First-principles data

Calculations on ZrCuSiAs-type LaMnAsO [P4/nmm] (carriers: holes) with HSE06 with spin-orbit coupling where it matters, at 300 K (remark: without spin-orbit coupling) yield a density of states effective mass of holes calculated with the HSE06 hybrid functional of 2.21 m_e. With r2SCAN+rVV10, we obtain for rhombohedral Rb<sub>2</sub>Pt<sub>2</sub>Ge [R-3m] a net magnetic moment μ of 0.00 Bohr magnetons per atom. With r2SCAN+rVV10, against HSE06's band edges, we obtain for a Ni interstitial (Ni<sub>i</sub>) in monoclinic Ag<sub>2</sub>CdSnTe<sub>3</sub>S [Cm] a donor depth below E<sub>c</sub> of 0.47 eV and an ionisation energy of the defect's deepest level with respect to the closer band edge of 0.20 eV. With r²SCAN, we obtain for cubic Ti<sub>6</sub>PtSb [Pm-3] a ρ<sub>calc</sub> of 7.52 g/cm3, an E<sub>compound</sub> − E<sub>competing</sub> phases of 5 meV per atom, a cohesive energy of 5.11 eV per atom and a density of states at the Fermi level of 0.74 per eV per atom. Calculations on SrGa<sub>12</sub>O<sub>19</sub> magnetoplumbite with HSE yield a calculated band gap of 3.99 eV. Calculations on B replacing Si (B<sub>Si</sub>) in monoclinic KSi<sub>2</sub>P<sub>3</sub> [C2/c] with r2SCAN, against HSE06's band edges yield a donor depth below E<sub>c</sub> of 1.10 eV, an ionisation energy of the defect's deepest level with respect to the closer band edge of 0.58 eV and a dopant acceptor ionization energy E<sub>A</sub> − E<sub>V</sub> of 0.58 eV. With r²SCAN, we obtain for trigonal V<sub>2</sub>Ru<sub>3</sub>In [P-3m1] a ρ<sub>calc</sub> of 9.99 g/cm3, an E<sub>compound</sub> − E<sub>competing</sub> phases of 71 meV per atom, a cohesive energy of 5.34 eV per atom and a density of states at the Fermi level of 0.72 per eV per atom. Calculations on a N interstitial (N<sub>i</sub>) in monoclinic Ca<sub>2</sub>ZnGa<sub>3</sub> [Cm] with r²SCAN yield an interstitial nitrogen binding energy of 0.26 eV, a lattice volume expansion due to a single nitrogen interstitial of 10.2 Å^3 and a difference in total cell magnetic moment (with minus without one interstitial N atom) of 0.00 μB. With r²SCAN, we obtain for the (1 0 0) monoclinic Sc<sub>2</sub>PdGe surface [P2<sub>1</sub>/m] a vacuum work function of 3.41 eV. Calculations on the (1 0 1) orthorhombic CaPtZn<sub>2</sub> surface [Pnma] with r²SCAN yield a vacuum work function of 2.38 eV. Calculations on monoclinic Ba<sub>2</sub>YAg<sub>5</sub>S<sub>6</sub> [C2/m] with r2SCAN+rVV10 yield a shear modulus of 24 GPa and a Young's modulus of 65 GPa. Calculations on B1 ZrC with r2SCAN+rVV10 yield a net magnetic moment μ of 0.00 Bohr magnetons per atom. Calculations on monoclinic Sr<sub>2</sub>SiTe<sub>2</sub>S<sub>2</sub> [P2<sub>1</sub>/m] with a learned potential, on slabs that it relaxed and DFT didn't yield an average surface energy of the equilibrium crystal shape from slabs relaxed with a machine-learned potential rather than DFT of 0.40 J m⁻², a relative area of the predominant {hkl} family on the equilibrium crystal shape (ECS), from MLIP-optimized slabs without DFT reoptimization of 36 %, an equilibrium crystal shape (ECS) flatness (slabs relaxed by ML potential, not DFT) of 1.3, a Wulff shape elongation (MLIP-relaxed slabs, no DFT relaxation) of 1.02 and a Wulff shape sphericity (MLIP-relaxed slabs, no DFT relaxation) of 0.86. Calculations on a neutral vacant N site in rhombohedral CaNbN2 [R-3m] with r2SCAN with the RPA's correction yield a N vacancy formation energy with RPA correction of 3.15 eV. Calculations on orthorhombic ZrMnFe [Amm2] with r²SCAN yield an enthalpy of formation of -0.14 eV per atom. Calculations on tetragonal Zr<sub>16</sub>SnSi<sub>7</sub> [I422] with r²SCAN yield an average volume per atom of 19.8 Å3/atom.